{"compound": "Ag2Lu", "space_group": "I4/mmm", "method": "PBEsol", "energy of formation [eV per atom]": -0.34}
{"compound": "Eu3S4", "space_group": "I-43d", "method": "vdW-DF2", "energy of formation [eV per atom]": -2.10}
{"compound": "BNaO2", "space_group": "R-3c", "method": "r2SCAN+D4", "energy of formation [eV per atom]": -2.45, "measured": "formation enthalpy -471.8 kcal/mol for Na2B2O4 (298 K)"}
{"compound": "wolframite-type MgO4W", "method": "PBE0", "energy of formation [eV per atom]": -2.46, "measured": "formation enthalpy -366.3 kcal/mol, or -2.647 eV/atom (298 K)"}